First-principles data

Compound  Space group  System  Theory  Quadrupole coupling constant CQ(²⁷Al) [MHz]  Spin-up minus spin-down electron count in the atom's Voronoi cell [electrons]
alpha-aluminum oxide  R-3c  aluminum vacancy defect, charge -1, spin 1, about C1 symmetry, nucleus: Al with 6 O at 1.84 to 1.99 Å, 1.87 Å from the atom with the most spin, mean of 2 alike  DD-PBE0 on HSE06 geometries  -2.19  -0.004
wurtzite aluminum nitride  -  interstitial nitrogen, charge +1, spin 1, about Cs symmetry, nucleus: Al with 4 N at 1.86 to 1.90 Å, 4.43 Å from the atom with the most spin, mean of 2 alike  DD-PBE0 on HSE06 geometries  -2.63  0.003